Calculated properties

Within PBE, a (100) film of Pd2Ni3 (about 7 Å thick ({211} on the underlying cubic axes), with In for the outermost Pd) is found to have a total magnetic moment per atom of 0.36 μB per atom.